Compound, Functional, Result
WN(10-10) [P-6m2]/BAs(110) [F-43m], r2SCAN+rVV10, shortest nearest-neighbor distance across the interface 1.48 Å; interface dipole barrier -0.06 eV
Bi2Se3(0001) [R-3m]/SiO2(110) [I-42d], r2SCAN+rVV10, shortest nearest-neighbor distance across the interface 2.06 Å
I4/mcm Cr5B3(001) on I41/a SrZnF4(001), r2SCAN+rVV10, shortest nearest-neighbor distance across the interface 1.92 Å; interface dipole barrier 1.42 eV
TaAs2(100) [C2/m]/GdAlO3(100) [Pnma], r2SCAN+rVV10, shortest nearest-neighbor distance across the interface 2.00 Å; interface dipole barrier 1.37 eV